At the RPBE level, Ta diffusion along the (20-21)[1-210] symmetric tilt grain boundary in hcp Ru (remark: the same calculation in r2SCAN missed its lab check) shows an energy of the substitutional Ta above the most stable state of Ta there of 0.00 eV and an energy of the pair of substitutional Ta and a vacancy on Ru sites above the most stable state of Ta there of 1.29 eV.
According to PBEsol, GB diffusion of Ta in the Σ5 (210)[001] symmetric tilt GB of fcc Ir (remark: the same calculation in r2SCAN missed its lab check) has an energy of the substitutional Ta above the most stable state of Ta there of 0.00 eV, an energy of the pair of substitutional Ta and a vacancy on Ir sites above the most stable state of Ta there of 1.17 eV and an energy of the Ta interstitial or interstitialcy above the most stable state of Ta there of 1.68 eV.
According to r²SCAN, Ta diffusing along the Rh(111)/TiN(111) CSL interface (Ti termination) (surface cell ratio 16:13, misorientation 13.9°, ε1 = -0.4% and ε2 = -0.4% in TiN) (remark: this method missed its lab check; an idealized interface) has an energy of the substitutional Ta above the most stable state of Ta there of 0.00 eV.